Calculated properties

We ran HISS on Sc2SnP in R-3m and found that its calculated band-gap energy is 0.0 eV. When AgCu in #194 (in the SnCu lattice) is calculated with GGA-PBEsol, the average DOS within approximately ±0.2 eV of the Fermi level is 0.300 states/eV per atom, the average Fermi velocity is 7.859 10⁵ m/s, the intraband plasma frequency ω<sub>p</sub> (isotropic average) is 6.229 eV, the intraband plasma energy for polarisation parallel to the basal plane is 5.845 eV, the ω<sub>p</sub> ∥ c is 6.934 eV and the directionally averaged resistivity–mean free path product is 12.60 10⁻¹⁶ Ω m². When β-molybdenum monoboride is calculated with vdW-DF3-opt2, the lowest zone-center optical phonon frequency (negative if imaginary) is 197.9 cm^-1. We ran SevenNet-l3i5 (machine-learned potential) on Ag<sub>2</sub>Cs<sub>3</sub>P<sub>2</sub>Rb in #6 and found that its volume is 36 Å³ per atom. We ran rev-vdW-DF2 on SeTe<sub>2</sub> in #160 (under 1.5 GPa) and found that its calculated minimum direct band gap is 0.578 eV. When chalcopyrite copper aluminum disulfide ((110) biaxial strain, ε<sub>∥</sub> = +3%, ε<sub>⊥</sub> = 0) is calculated with DFT-LDA (remark: doubtful: the result may owe much to the strain of another method's geometry), the calculated minimum direct band gap is 1.339 eV. Experiment gives unstrained CuAlS2 (chalcopyrite, I-42d) a band gap of 3.6 eV. We ran r2SCAN meta-GGA on CuPtSnZr in #216 and found that its average DOS within approximately ±0.2 eV of the Fermi level is 0.357 states/eV per atom and its average Fermi velocity is 6.265 10⁵ m/s. When Br<sub>4</sub>CaCs<sub>2</sub>I<sub>2</sub>Mg in #139 is calculated with r2SCAN meta-GGA, the unit cell dimension a is 7.853 Å, the unit-cell edge length c is 12.07 Å, the density ρ is 4.031 g cm⁻³ and the mean NN distance is 3.000 Å. When Cd<sub>3</sub>O<sub>8</sub>Zn<sub>5</sub> in #156 is calculated with r2SCAN meta-GGA, the density ρ is 6.158 g cm⁻³, the mean NN distance is 1.997 Å, the unit cell dimension a is 3.337 Å, the unit-cell edge length c is 22.15 Å and the mean bond length between the Cd site and its 4 nearest neighbours is 2.162 Å. We ran GGA-PBEsol on Ga5BSb6 in Pmm2 (remark: without LO-TO splitting) and found that its highest-frequency Γ mode without LO–TO splitting is 519 cm^-1. We ran r2SCAN meta-GGA on BrCl<sub>3</sub>CsInRb<sub>2</sub> in #6 and found that its mean interatomic distance between bromine and its 6 nearest neighbouring atoms is 3.430 Å and its mean interatomic distance between chlorine and its 6 nearest neighbouring atoms is 3.359 Å. When Ge<sub>2</sub>Mg<sub>3</sub>O<sub>8</sub>Zn in #164 is calculated with r2SCAN meta-GGA (remark: doubtful), the m<sub>h</sub>* (harmonic average over directions) is 1.506 m_e. We ran DFT-LDA on Mo<sub>2</sub>S<sub>5</sub>SeSn in #8 (remark: doubtful: it includes the strain energy of another functional's geometry) and found that its E<sub>form</sub> is -0.7 eV per atom. When As<sub>3</sub>In<sub>4</sub>N in #25 is calculated with SOGGA, the calculated band-gap energy is 0.0 eV. We ran HSE06 hybrid DFT on La2YSn in P4/mmm and found that its bulk elastic modulus is 46 GPa. When Ba<sub>2</sub>CuIr in #160 (under 1 GPa) is calculated with r2SCAN meta-GGA, the unit cell dimension a is 4.356 Å, the unit-cell edge length c is 24.66 Å, the density ρ is 6.520 g cm⁻³, the mean NN distance is 2.869 Å, the smallest first-neighbour distance of barium is 3.224 Å and the maximum distance from Ba to its first-shell neighbors is 3.226 Å.